With Boltzmann equation in r2SCAN+rVV10, we obtain for tetragonal ordered MgTe0.5S0.5 (I-42d) a coherence fraction κ_C/(κ_P + κ_C) at 300 K from r2SCAN BTE calculations of 1.38 %, a κ_L,max/κ_L,min at 300 K (r2SCAN, BTE) of 1.04, a r2SCAN BTE phonon thermal conductivity κ_ph in the direction of poorest heat conduction at 300 K of 8.22 W/mK, an average phonon broadening relative to mode frequency at 300 K from the BTE with the r2SCAN functional of 0.85 % and an average lattice thermal conductivity at 300 K (r2SCAN+rVV10) of 8.5 W/mK.
Calculations on Hf2CoIn (C2/m) with r2SCAN yield a formation enthalpy of -0.3 eV per atom.
With HSE06, we obtain for tetragonal CuAl3Sb2Se2 (P-4m2) a net magnetic moment μ of 0.0 μ_B/atom.
Calculations on monoclinic neodymium vanadium oxide (Nd5V2O12) (C2/m) with r2SCAN (remark: 4f moments left out; the magnetic order is undecided) yield a largest site-resolved magnetic moment of 0.41 Bohr magnetons, a μ_0M_s of 0.00 T and an energy change from FM to the most stable non-FM ordering of -1 meV per magnetic atom.
With r2SCAN, we obtain for orthorhombic HoMn2PN (Cmcm) an energy width of the hyperbolic regime of 0.00 eV, a CIELAB chroma C*_ab of 1, a CIE L* of 71.4, an a* (+ red, − green) of 1, a b* of 1 and a minimum plasma energy over polarizations of 1.44 eV.
Calculations on Zr5Si2As2 (Cmce) with r2SCAN yield a bulk resistivity at room temperature of 54 micro-ohm cm.
Calculations on cubic Rb2HgAsI6 (Fm-3m) with r2SCAN+rVV10 yield a mean atomic volume of 41 A^3/atom.
With a fit to the RPA's screening (on r2SCAN's bands), we obtain for trigonal ordered CdTe0.75S0.25 (P3m1) a screening wave vector of 1.15 Å⁻¹.